Simulation summary

* hexagonal Sb2Te, Se substituting for Te (6-fold site), 1 of 12 replaced: rVV10 substitution energy -0.22 eV